Computed values

compound  space group  method  remark  E_mix (ref. CdIn4As4Se and CdTl4As4Se, both R3m) [meV atom⁻¹]
In2Tl2CdAs4Se  R3m, no. 160  DFT (r2SCAN)  doubtful: it includes the strain energy of another functional's geometry  7.081